First-principles data

We ran HSE06 hybrid DFT on a Fe_Mg center in Cr3InMg2S8 [No. 166] (substitution level 1/4) (remark: not the ground state; doubtful) and found that its calculated width of the largest electronic gap close to E_F is 1.342 eV.
We ran r2SCAN meta-GGA on Y2Sc3InN6 [C2] and found that its calculated width of the largest electronic gap close to E_F is 1.138 eV and its calculated E_gap (HOMO-LUMO) is 1.138 eV.
We ran HSE06 hybrid DFT on Ru4CaBa3O12 [No. 38] (remark: doubtful) and found that its magnetic moment per atom is 0.40 μB/atom.
We ran r2SCAN meta-GGA on the (10-10) surface plane of CrTl2NaCl6 [No. 164] (d_slab = 11.9 Å) and found that its calculated band gap is 2.52 eV.
When YNbO4 [P2/c] is calculated with DFT (PBEsol), the compression modulus is 162 GPa.
When the (10-10) surface plane of CeLi3Sb2 [No. 164] (d_slab = 11.8 Å) is calculated with DFT (PBEsol), the mean nearest-neighbour distance is 2.779 Å, the slab thickness between the outermost nuclei is 10.77 Å and the shortest interatomic distance is 2.663 Å.
When a Mg_Sn center in Sn2Zn3Pt2 [No. 194] (substitution level 1/12) is calculated with optPBE-vdW (remark: doubtful: it includes the strain energy of another functional's geometry), the substitutional energy is -0.58 eV.
We ran r2SCAN meta-GGA on the (110) surface plane of Ca3SrGe2 [No. 26] (d_slab = 8.5 Å) and found that its ionization potential is 2.51 eV.
We ran PET-OMat-S (machine-learned potential) on Al2AuPd [No. 31] and found that its volume is 16.6 Å^3/atom.
When the (110) surface plane of CdKRbO2 [No. 107] (d_slab = 11.3 Å) is calculated with HSE06 hybrid DFT, the calculated band gap is 3.02 eV.
When a neutral Hf vacancy (site 3 of 3) in Hf5TaC4N2 [P-3m1] (36-atom cell, from the pure elements) is calculated with SevenNet-0 (machine-learned potential), the formation energy is 3.98 eV.
We ran r2SCAN meta-GGA on the (110) surface plane of ZnPt5Co4 [No. 123] (d_slab = 7.6 Å) and found that its work function Φ is 5.03 eV.
When the (010) surface plane of BaN3Cl [No. 11] (d_slab = 6.7 Å) is calculated with HSE06 hybrid DFT, the specific surface energy is 0.31 J m-2.
When a neutral V_Sb center (site 1 of 2) in Y4Sb3S [No. 65] (32-site supercell) is calculated with r2SCAN meta-GGA, the average outward relaxation of the first-neighbor shell around the defect is 0.099 Å and the largest atomic shift in the host crystal is 0.130 Å.
We ran MACE-MPA-0 (machine-learned potential) on a neutral V_Ir center (next to 6 Al and 5 Cu) in Al3Cu3Ir2 [No. 156] (32 atoms per supercell, pure elements as reference) and found that its formation energy is 1.71 eV.
When a neutral Vac_V center (next to 2 S, 2 Se and 8 V) in V5Se2S2 [No. 12] (27-site supercell) is calculated with HISS, the DOS near E_F (about ±0.4 eV) is 0.369 states/eV per atom.
When Pb substituting for In (next to 3 As and 1 Sb) in In2Al6AsSb7 [P3m1] (1 in 6) is calculated with v2-sregTM (remark: doubtful: the moment doesn't fit the electron count, so bands are partly filled on this k-mesh), the total spin moment m_s of the cell is 0.684 μB and the largest local magnetic moment (spin contribution) is 0.021 μB.
We ran DFT (PBEsol) on the (100) surface of Mg2CuInS4 [I-42m] (8.4 Å film) and found that its conduction band minimum below the vacuum level is 3.90 eV.
We ran DFT (PBEsol) on the (10-11) surface of RhPd [P-3m1] (9.1 Å film) and found that its specific surface energy is 2.32 J m-2.
We ran HSE06 hybrid DFT on the (001) surface plane of Ir2MgO6 [No. 136] (d_slab = 9.3 Å) and found that its DOS near E_F (about ±0.2 eV) is 0.515 states/eV per atom.
When the (100) surface of V5GaAl2 [I4/mmm] (9.1 Å film) is calculated with r2SCAN meta-GGA, the specific surface energy is 2.13 J m-2.
We ran r2SCAN meta-GGA on Si substituting for Ga in TiNb6Ga [Amm2] (1 in 4) and found that its DOS near E_F (about ±0.4 eV) is 1.000 states/eV per atom.
When a thin film exposing the (010) face of ytterbium fluoride (thickness ~10 Å, Br replacing the outermost F atoms) is calculated with DFT (PBEsol), the mean nearest-neighbour distance is 2.307 Å, the distance between the outermost atomic planes is 11.48 Å and the distance from a substituted site to the nearest host atom in the film is 2.900 Å.
When a neutral Pt-on-Sn antisite in ScRuPtSn [I-4m2] (32-atom cell, from the pure elements) is calculated with HSE06 hybrid DFT (remark: doubtful: it includes the strain energy of another functional's geometry), the formation energy is 1.02 eV.
When the (100) surface plane of VCs3O2S2 [No. 44] (d_slab = 16.3 Å) is calculated with HSE06 hybrid DFT, the calculated band gap is 3.24 eV.
When a Mg_Be center (next to 4 Te) in Hg2Be2STe3 [No. 25] (substitution level 1/8) is calculated with r2SCAN meta-GGA, the a-axis length is 4.153 Å, the lattice parameter b is 4.237 Å, the c-axis length is 12.23 Å, the mean dopant-site bond length (CN = 4) is 2.730 Å and the ΔV_atom/V_atom is 2.675 %.
When Sc substituting for Zr in hexagonal ZrP [P63/mmc] (6.25% Sc) is calculated with DFT (PBEsol) (remark: doubtful: differences from other cells or methods may come from unequal k-meshes, smearings or other settings), the DOS near E_F (about ±0.4 eV) is 0.304 states/eV per atom.
We ran DFT (PBEsol) on HgPb2O2Cl2 [No. 12] and found that its modulus of rigidity (Hill average) is 13.79 GPa, its E_VRH is 36.07 GPa, its Voigt-Reuss-Hill Poisson ratio ν_VRH is 0.308, its isotropic aggregate V_P is 2.511 km s⁻¹, its transverse elastic wave velocity in the polycrystal is 1.322 km s⁻¹ and its Debye characteristic temperature from elastic data is 158.0 K.
When an Au_Cu center in BiCuBa2O6 [No. 139] (substitution level 1/4) is calculated with HSEsol, the calculated E_gap (HOMO-LUMO) is 0.130 eV.
We ran LDA+SOC on a Cd_In center in InNi4U [No. 216] (substitution level 1/4) (remark: doubtful) and found that its DOS near E_F (about ±0.4 eV) is 1.416 states/eV per atom and its total spin moment m_s of the cell is 0.070 μB.
When a (111) film of YbTl3 (about 8 Å thick, with In for the outermost Tl) is calculated with MVS, the work function Φ is 3.69 eV.
When NiCu2Si [I-4m2] is calculated with DFT (PBEsol), the volume is 11.1 Å^3/atom.